{"formula": "SrPdSi3", "sg": "I4mm", "xc": "r2SCAN", "resistivity from phonons at 300 K (in the basal plane) [μΩ cm]": 18.48, "resistivity from phonons at 300 K (along c) [μΩ cm]": 37.61, "electron-phonon coupling constant λ": 0.567, "electrons' mean free path at 300 K [nm]": 7.122}
{"formula": "monoclinic Na2Al2S3Te", "sg": "C2, monoclinic", "xc": "LDA", "formation energy [eV/atom]": -1.18}